Ni3Ta [Pmmn, No. 59], r2SCAN-relaxed structure, a < c < b by r2SCAN meta-GGA -> ⟨vF⟩ 3.53 ×10⁵ m/s